| Formula | Case | Functional | Remark | ²⁵Mg quadrupolar coupling constant C_Q [MHz] | Asymmetry parameter η | net spin within the atom's Voronoi cell [electrons] | s-orbital spin population in the atom's PAW sphere [electrons] | Integrated p spin density inside the atomic PAW sphere [electrons] | d-orbital spin population in the atom's PAW sphere [electrons] |
|---|---|---|---|---|---|---|---|---|---|
| MgO (magnesia) | H–Ga complex (H_i–Ga_Mg), charge -1, spin 1/2, about C3v symmetry, nucleus: Mg with 6 O at 2.01 to 2.12 Å, 4.29 Å from the atom with the most spin, mean of 3 alike | DFT-HSE06 | this charge is never the stable one | -4.89 | 0.01 | 0.010 | 0.003 | 0.002 | 0.001 |